Simulation summary

formula	symmetry	system	theory	remark	result
amorphous In-Ga-Zn oxide (In:Ga:Zn = 1:1:4)	-	O atom (bonded to 1 In, 2 Ga and 1 Zn; 3.49 Å from the defect) at interstitial H (charge -1; as a hydroxyl; nearest metals Ga at 2.5 Å, Zn at 2.6 Å, Zn at 2.6 Å, Zn at 2.9 Å and Ga at 2.9 Å)	r2SCAN	such values missed their lab check; a learned potential made the glass; it may ionize in a larger cell; metals trap two of the electrons, and in HSE06 such forms are almost never as stable as charge +1	oxygen-17 quadrupolar coupling C_Q 2.66 MHz; asymmetry parameter of the nuclear quadrupole interaction 0.53
anatase titanium dioxide	I41/amd, #141	Mn(Ti) center, μ_tot(q = +1) = 2 μB, μ_tot(q = 0) = 3 μB	r2SCAN	the same atoms are lower as another defect; the spin is unsure; may be a broken-symmetry spin state; from an extrapolated curve; such barriers missed their lab check, and real ones can be far lower	Eb (Marcus), electron capture, q = +1 0.76 eV
the reaction COH* → OH* + C* on Si-terminated HfSi(210) (axes b < c < a)	-	-	harmonic transition-state theory on optB88-vdW//rev-vdW-DF2	the same calculation in rev-vdW-DF2 missed its lab check on barriers	lg(k_fwd/s⁻¹) at 200 °C 7.6; lg(k_fwd/s⁻¹) at 300 °C 8.6; lg(k_fwd/s⁻¹) at 400 °C 9.3
two-layer MoSSe stack with atomic planes S, Mo, Se, Se, Mo, S from bottom to top, under interlayer sliding from AbA BcB into AbA CaC stacking	-	2 GPa out-of-plane compression, bottom-to-top site notation, anions capitalized	optB86b-vdW	not checked against measurements	lattice constant (fixed at the monolayer value) 3.225 angstrom; change in the potential step ΔV = V(vacuum above) − V(vacuum below) 120.5 mV; switchable 2D sheet polarization (half the size of the change in dipole per area normal to the plane) 0.533 pC/m; monolayer (1L) 2D stiffness C11 127.1 N/m; monolayer (1L) 2D stiffness C12 28.4 N/m